Calculated properties

According to r2SCAN, CePtAl₅ (space group #123) has a width of hyperbolic range of 0.00 eV and a mean interband ε2 from 800 to 2500 nm of 32.